{"formula": "α-cristobalite SiO2(101) with 4.9 single silanols per nm²", "case": "C atom (in C6H19HfN4; bonded to 2 H, N and C; one of 2 alike) of the adsorbed product of the step O-Hf(NEtMe)3* + N2H4 → O-Hf(NEtMe)2(NHNH2)* + HNEtMe (earlier: Hf(NEtMe)4 binds at O-H and loses NEtMe as HNEtMe), coverage 0.61 per nm²", "xc": "HSE06 ΔSCF on r2SCAN+rVV10 geometries", "remark": "its lab check passed, but had no case like this; the product may have lower forms", "C 1s XPS binding energy referred to the vacuum level of the surface before adsorption and calibrated to a single measured peak [eV]": 290.79}